Simulation summary

gaseous Rh(hfac)(C2H4), name: (ethylene)(hexafluoroacetylacetonato)rhodium
functional: ωB97X-D3(BJ)
energy of zero-point vibrations: 3.346 eV

gaseous ZnCl(NEtMe)⁻, doublet, anion of: chloro(ethylmethylamido)zinc
functional: ωB97X-D3(BJ)
energy of zero-point vibrations: 2.985 eV

gaseous MoO(acac), name: (acetylacetonato)oxomolybdenum
functional: ωB97X-D3(BJ)
remark: a ground state's spin is unsure
energy of zero-point vibrations: 3.166 eV

gaseous MoF2Cl3⁻, triplet, anion of: trichlorodifluoromolybdenum
functional: ωB97X-D3(BJ)
energy of zero-point vibrations: 0.217 eV
smallest harmonic wavenumber: 93 cm^-1
ω_max (harmonic): 687 cm^-1

gaseous P(NCO)3⁺, doublet, cation of: tris(isocyanato)phosphine
functional: ωB97X-D3(BJ)
energy of zero-point vibrations: 1.195 eV

gaseous ZnCl(iPr-amd), name: chloro(N,N'-diisopropylacetamidinato)zinc
functional: ωB97X-D3(BJ)
energy of zero-point vibrations: 6.720 eV

gaseous MgS⁺, doublet, cation of: magnesium monosulfide
functional: ωB97X-D3(BJ)
energy of zero-point vibrations: 0.031 eV
harmonic vibrational frequency: 507 cm^-1

gaseous RhH2Cl⁻, doublet, anion of: chlorodihydridorhodium
functional: ωB97X-D3(BJ)
energy of zero-point vibrations: 0.350 eV

gaseous GeOCl, name: chlorooxogermanium
functional: ωB97X-D3(BJ)
energy of zero-point vibrations: 0.086 eV

gaseous HfCl3Br⁺, doublet, cation of: bromotrichlorohafnium
functional: ωB97X-D3(BJ)
energy of zero-point vibrations: 0.117 eV
smallest harmonic wavenumber: 52 cm^-1
ω_max (harmonic): 449 cm^-1

gaseous AlCl(OSiH3)⁻, singlet, anion of: chloro(siloxo)aluminium
functional: ωB97X-D3(BJ)
energy of zero-point vibrations: 0.831 eV
smallest harmonic wavenumber: 85 cm^-1
ω_max (harmonic): 2203 cm^-1

gaseous SbBr2(NH2)⁻, doublet, anion of: amidodibromoantimony
functional: ωB97X-D3(BJ)
energy of zero-point vibrations: 0.730 eV
smallest harmonic wavenumber: 45 cm^-1
ω_max (harmonic): 3666 cm^-1

gaseous PCl2(NHtBu), name: (tert-butylamino)dichlorophosphine
functional: ωB97X-D3(BJ)
energy of zero-point vibrations: 3.912 eV

gaseous SiPhF2⁻, singlet, anion of: difluoro(phenyl)silicon
functional: ωB97X-D3(BJ)
energy of zero-point vibrations: 2.601 eV

gaseous FeF(CO), name: carbonylfluoroiron
functional: ωB97X-D3(BJ)
energy of zero-point vibrations: 0.255 eV
smallest harmonic wavenumber: 51 cm^-1
ω_max (harmonic): 2127 cm^-1

gaseous W(NH2)3⁺, triplet, cation of: triamidotungsten
functional: ωB97X-D3(BJ)
remark: a ground state's spin is unsure
energy of zero-point vibrations: 2.093 eV

gaseous TeO2Cl2, name: dichlorodioxotellurium
functional: ωB97X-D3(BJ)
energy of zero-point vibrations: 0.227 eV
smallest harmonic wavenumber: 134 cm^-1
ω_max (harmonic): 945 cm^-1

gaseous SiCl2(OtBu), name: (tert-butoxo)dichlorosilicon
functional: ωB97X-D3(BJ)
energy of zero-point vibrations: 3.563 eV

gaseous Sb(OH)3⁻, doublet, anion of: trihydroxoantimony
functional: ωB97X-D3(BJ)
energy of zero-point vibrations: 1.057 eV
smallest harmonic wavenumber: 59 cm^-1
ω_max (harmonic): 3882 cm^-1

gaseous PF5⁺, doublet, in loosely held pieces, cation of: phosphorus pentafluoride
functional: ωB97X-D3(BJ)
energy of zero-point vibrations: 0.407 eV
smallest harmonic wavenumber: 28 cm^-1
ω_max (harmonic): 1182 cm^-1

gaseous TaO2Cl⁻, doublet, anion of: chlorodioxotantalum
functional: ωB97X-D3(BJ)
energy of zero-point vibrations: 0.168 eV

gaseous Mo(NtBu)(NMe2)⁻, triplet, anion of: (tert-butylimido)(dimethylamido)molybdenum
functional: ωB97X-D3(BJ)
energy of zero-point vibrations: 5.629 eV

gaseous Mg(NMe2)2, name: bis(dimethylamido)magnesium
functional: ωB97X-D3(BJ)
energy of zero-point vibrations: 4.433 eV

gaseous ZnH⁺, singlet, cation of: zinc monohydride
functional: ωB97X-D3(BJ)
energy of zero-point vibrations: 0.121 eV
harmonic vibrational frequency: 1956 cm^-1

gaseous BiF, name: bismuth monofluoride
functional: ωB97X-D3(BJ)
energy of zero-point vibrations: 0.035 eV
harmonic vibrational frequency: 561 cm^-1

gaseous Zn(allyl)2⁺, doublet, cation of: bis(allyl)zinc
functional: ωB97X-D3(BJ)
energy of zero-point vibrations: 3.806 eV

gaseous BBr2, name: boron dibromide
functional: ωB97X-D3(BJ)
energy of zero-point vibrations: 0.101 eV

gaseous InMe2(NC4H8), name: dimethyl(pyrrolidino)indium
functional: ωB97X-D3(BJ)
energy of zero-point vibrations: 5.188 eV

gaseous SiCpF, name: (cyclopentadienyl)fluorosilicon
functional: ωB97X-D3(BJ)
energy of zero-point vibrations: 2.370 eV

gaseous Mo(C2Me2)(CO)4, name: (2-butyne)tetracarbonylmolybdenum
functional: ωB97X-D3(BJ)
energy of zero-point vibrations: 3.274 eV

gaseous IrCp(OH2)⁻, quartet, in loosely held pieces, anion of: aqua(cyclopentadienyl)iridium
functional: ωB97X-D3(BJ)
energy of zero-point vibrations: 2.869 eV

gaseous GeMe3(vinyl), name: trimethyl(vinyl)germane
functional: ωB97X-D3(BJ)
energy of zero-point vibrations: 4.161 eV